Calculated properties

Compound, Space group, Theory, Mean distance from the P site to its 4 nearest neighbours [Å]
monoclinic Sc₄P₂Se₃, No. 12, hybrid DFT (HSE06), 2.542
monoclinic VMgPO₆, No. 8, hybrid DFT (HSE06), 1.614
monoclinic SnAuP, No. 5, DFT (r2SCAN), 2.412
InAl2GaAs2P2, Cm, DFT (r2SCAN), 2.431